DFT results

According to HSE12s, cubic LaCuO3 (P = 8 GPa) has a density of states within about 0.2 eV of the Fermi level of 0.167 states/eV per atom. According to r2SCAN+D3(BJ)-ATM, Ta2Rh2In (I4/mmm) has a density of states within about 0.2 eV of the Fermi level of 0.671 states/eV per atom.